r2SCAN+rVV10 predicts that the (111) surface of Sr2HfSe4 (Pbam) has a surface energy γ of 0.62 J/m^2. r2SCAN+rVV10 gives the (01-13) surface of Sc2Ta2W3Re2 intermetallic (P-3m1) a surface energy γ of 3.19 J/m^2. DFT-r2SCAN predicts that the (0001) surface of FIrO15Pt7 (P32) has a surface energy γ of 1.39 J/m^2. r2SCAN+rVV10 gives the (010) surface of actinium niobium oxide AcNbO4 (P21/c) a surface energy γ of 0.74 J/m^2. DFT-r2SCAN predicts that the (011) surface of Cu2GeS2Se (Imm2) has a surface energy γ of 0.41 J/m^2. DFT-r2SCAN gives the (302) surface of CaFe2O4-type BaGd2O4 a surface energy γ of 1.04 J/m^2. r2SCAN+U predicts that the (01-12) surface of CuCoAl2O6 (R3) (remark: may be polar) has a surface energy γ of 1.54 J/m^2. DFT-r2SCAN predicts that the (210) surface of Nb4FeGa intermetallic (P4/mcc) has a surface energy γ of 2.44 J/m^2. DFT-r2SCAN predicts that the (132) surface of lanthanum gallium nitride La3GaN (Cmcm) (remark: perhaps lowered by a distortion) has a surface energy γ of 0.77 J/m^2. r2SCAN+rVV10 predicts that the (001) surface of H2N3OReW (Pm) has a surface energy γ of 1.10 J/m^2. DFT-r2SCAN predicts that the (110) surface of CsCuSSe2Zr (Cmcm) has a surface energy γ of 0.41 J/m^2. DFT-r2SCAN gives the (01-15) surface of KAg3GaTa3O12 (R-3m) (remark: perhaps lowered by a distortion) a surface energy γ of 0.40 J/m^2.